Computed values

F6 Te1 (R-3) / DD-r2SCANH with spin-orbit coupling / calculated energy gap: 11.59 eV
2H-CuInO2 (P6_3/mmc) / HSE06 / calculated energy gap: 1.70 eV